Computed values

Q: What does r²SCAN give for Ta3 W1 (P2/m)?
A: The density of states at the Fermi level with spin-orbit coupling is 0.99 per eV per atom and the SOC-corrected cohesive energy is 7.57 eV per atom.